Calculated properties

Within HSE06, the complex formed by a H interstitial defect and an O atom occupying a N lattice site in hexagonal BN (at the measured lattice, charge +1, spin 1/2, about Cs symmetry, nucleus: B with 3 N at 1.44 to 1.46 Å, 2.35 Å from the atom with the most spin, mean of 2 alike) is found to have a C_Q(¹¹B) of 3.71 MHz, an asymmetry parameter η of 0.16, an atomic spin population (Voronoi partitioning) of 0.004 electrons, an atomic s spin population ρ_s (PAW sphere) of -0.001 electrons and a p contribution to the site's PAW-sphere spin magnetisation of 0.001 electrons.
The complex formed by a Ca atom occupying an Al lattice site and a B atom occupying an Al lattice site in wurtzite AlN (P6_3mc, #186) (charge 0, spin 1/2, about Cs symmetry, nucleus: B with 3 N at 1.44 to 1.54 Å, part of the defect, 2.84 Å from the atom with the most spin) was studied in HSE06, where its C_Q(¹¹B) equals 3.42 MHz, its asymmetry parameter η equals 0.29, its atomic spin population (Voronoi partitioning) equals -0.001 electrons and its p contribution to the site's PAW-sphere spin magnetisation equals -0.004 electrons.